Simulation summary

binary-encounter-Bethe (BEB) theory on G0W0 levels//ωB97X-D3(BJ) gives gaseous Cu(OAc)2 (name: bis(acetato)copper) (remark: not checked against measurements) an electron-impact TICS at 100 eV of 18.2 Å², an electron-impact TICS at 200 eV of 16.0 Å², an electron-impact TICS at 500 eV of 10.4 Å² and an electron-impact TICS at 1000 eV of 6.57 Å².
binary-encounter-Bethe (BEB) theory on G0W0 levels//ωB97X-D3(BJ) predicts that gaseous TiF4(NHMe2) (name: (dimethylamine)tetrafluorotitanium) (remark: not checked against measurements) has an electron-impact TICS at 100 eV of 15.9 Å², an electron-impact TICS at 200 eV of 13.9 Å², an electron-impact TICS at 500 eV of 8.85 Å² and an electron-impact TICS at 1000 eV of 5.55 Å².
binary-encounter-Bethe (BEB) theory on G0W0 levels//ωB97X-D3(BJ) predicts that gaseous ZrF4(AsH3) (name: (arsine)tetrafluorozirconium) (remark: not checked against measurements) has an electron-impact TICS at 100 eV of 12.9 Å², an electron-impact TICS at 200 eV of 11.3 Å², an electron-impact TICS at 500 eV of 7.15 Å² and an electron-impact TICS at 1000 eV of 4.47 Å².
binary-encounter-Bethe (BEB) theory on G0W0 levels//ωB97X-D3(BJ) predicts that gaseous SO(OH)2 (name: sulfurous acid) (remark: not checked against measurements) has an electron-impact TICS at 100 eV of 8.23 Å², an electron-impact TICS at 200 eV of 7.03 Å², an electron-impact TICS at 500 eV of 4.37 Å² and an electron-impact TICS at 1000 eV of 2.71 Å².
binary-encounter-Bethe (BEB) theory on G0W0 levels//ωB97X-D3(BJ) gives gaseous NiCl2(thf) (name: dichloro(tetrahydrofuran)nickel) (remark: not checked against measurements) an electron-impact TICS at 100 eV of 21.2 Å², an electron-impact TICS at 200 eV of 17.7 Å², an electron-impact TICS at 500 eV of 10.9 Å² and an electron-impact TICS at 1000 eV of 6.75 Å².
binary-encounter-Bethe (BEB) theory on G0W0 levels//ωB97X-D3(BJ) predicts that gaseous SnMe(OMe)3 (name: trimethoxo(methyl)tin) (remark: not checked against measurements) has an electron-impact TICS at 100 eV of 20.9 Å², an electron-impact TICS at 200 eV of 16.9 Å², an electron-impact TICS at 500 eV of 10.1 Å² and an electron-impact TICS at 1000 eV of 6.14 Å².
binary-encounter-Bethe (BEB) theory on G0W0 levels//ωB97X-D3(BJ) predicts that gaseous YHCl2 (name: dichlorohydridoyttrium) (remark: not checked against measurements) has an electron-impact TICS at 100 eV of 11.4 Å², an electron-impact TICS at 200 eV of 8.71 Å², an electron-impact TICS at 500 eV of 4.95 Å² and an electron-impact TICS at 1000 eV of 2.96 Å².
binary-encounter-Bethe (BEB) theory on G0W0 levels//ωB97X-D3(BJ) predicts that gaseous Si3H8 (name: trisilane) (remark: not checked against measurements) has an electron-impact TICS at 100 eV of 12.6 Å², an electron-impact TICS at 200 eV of 9.15 Å², an electron-impact TICS at 500 eV of 5.01 Å² and an electron-impact TICS at 1000 eV of 2.95 Å².
binary-encounter-Bethe (BEB) theory on G0W0 levels//ωB97X-D3(BJ) gives gaseous YCl3(NHMe2) (name: trichloro(dimethylamine)yttrium) (remark: not checked against measurements) an electron-impact TICS at 100 eV of 22.2 Å², an electron-impact TICS at 200 eV of 17.3 Å², an electron-impact TICS at 500 eV of 9.95 Å² and an electron-impact TICS at 1000 eV of 5.99 Å².
binary-encounter-Bethe (BEB) theory on G0W0 levels//ωB97X-D3(BJ) gives gaseous ZnCl2(NCMe) (name: (acetonitrile)dichlorozinc) (remark: not checked against measurements) an electron-impact TICS at 100 eV of 15.2 Å², an electron-impact TICS at 200 eV of 12.6 Å², an electron-impact TICS at 500 eV of 7.87 Å² and an electron-impact TICS at 1000 eV of 4.93 Å².
binary-encounter-Bethe (BEB) theory on G0W0 levels//ωB97X-D3(BJ) predicts that gaseous CF3OCF=CF2 (name: perfluoro(methyl vinyl ether)) (remark: not checked against measurements) has an electron-impact TICS at 100 eV of 12.6 Å², an electron-impact TICS at 200 eV of 11.7 Å², an electron-impact TICS at 500 eV of 7.78 Å² and an electron-impact TICS at 1000 eV of 4.98 Å².
binary-encounter-Bethe (BEB) theory on G0W0 levels//ωB97X-D3(BJ) gives gaseous SiF3(acac) (name: (acetylacetonato)trifluorosilane) (remark: not checked against measurements) an electron-impact TICS at 100 eV of 19.9 Å², an electron-impact TICS at 200 eV of 17.0 Å², an electron-impact TICS at 500 eV of 10.6 Å² and an electron-impact TICS at 1000 eV of 6.61 Å².
binary-encounter-Bethe (BEB) theory on G0W0 levels//ωB97X-D3(BJ) gives gaseous WO3 (name: tungsten trioxide) (remark: not checked against measurements) an electron-impact TICS at 100 eV of 9.41 Å², an electron-impact TICS at 200 eV of 8.03 Å², an electron-impact TICS at 500 eV of 5.01 Å² and an electron-impact TICS at 1000 eV of 3.12 Å².